O-vacancy defect with NH added, near the a-SiO2/a-InGaZnO4 heterointerface, a-InGaZnO4 side of interface 1, d = 0.8 Å
functional: HSE06
remark: one site in one model; a lower structure may be missing; includes a wider rearrangement of the stack; not checked against measurements
NH-radical binding energy (bound if >0), q = +2 before and after binding: 2.45 eV
NH binding energy Eb (free-radical reference, EF at the a-InGaZnO4 VBM, positive = bound): 2.45 eV
binding energy EB w.r.t. an isolated NH radical (EF = (EC + EV)/2 in a-InGaZnO4, positive means bound): 2.45 eV

an O vacancy with added NH near the interface of amorphous Al2O3 on amorphous InGaZnO4, 6.4 Å into the amorphous InGaZnO4 from interface 1
functional: HSE06
remark: one site in one model; not checked against measurements
NH-radical binding energy (bound if >0), q = +1 before and after binding: 2.26 eV
NH-radical binding energy (bound if >0), q = 0 before and after binding: 3.51 eV

O-vacancy defect with NH added, near the a-HfO2/a-In2O3 heterointerface, a-HfO2 side of interface 1, d = 1.0 Å
functional: HSE06
remark: one site in one model; a lower structure may be missing; not checked against measurements
Eb(NH) (free-radical reference, EF = E_CBM of a-In2O3, positive if bound): 3.33 eV